{"compound": "TlCdSbCl6", "space_group": "P312", "method": "r2SCAN", "calculated band gap Eg [eV]": 3.32}
{"compound": "cubic titanium trifluoride", "system": "titanium-site hafnium, 1 in 8", "method": "r2SCAN", "unit cell dimension a [Å]": 3.962, "mean dopant-site bond length (CN = 6) [Å]": 1.971, "change in average atomic volume [%]": 3.938}
{"compound": "wolframite-type InVO4", "space_group": "P2/c", "system": "Ti substituting for In, 1 in 4", "method": "r2SCAN", "energy of substitution [eV]": -4.05}
{"compound": "CoNi2Se4", "space_group": "C2/m", "system": "(001) surface, 5.3 Å film", "method": "r2SCAN", "density of electronic states g(E) within roughly 0.2 eV on either side of the Fermi level [states/eV per atom]": 0.739}
{"compound": "Ruddlesden-Popper barium orthostannate", "space_group": "I4/mmm, no. 139", "system": "oxygen-site germanium (next to 1 Sn), 1 in 20", "method": "r2SCAN", "net spin magnetisation per cell [μ_B]": 2, "largest local magnetic moment (spin contribution) [μ_B]": 0.721}
{"compound": "Mg2ScPd2", "space_group": "P-3m1, no. 164", "system": "(11-20) face, 9.0 Å film", "method": "HSE06", "density of electronic states g(E) within roughly 0.2 eV on either side of the Fermi level [states/eV per atom]": 0.456}
{"compound": "2H-VSe2", "space_group": "P63/mmc", "system": "sheet, 3 layers", "method": "HLE17", "magnetic moment [μB/atom]": 0.33}
{"compound": "PtPd2Al", "space_group": "Fmmm", "system": "neutral Pt-on-Al antisite, 32-atom cell, from the pure elements", "method": "PBEsol", "defect formation energy [eV]": 3.31}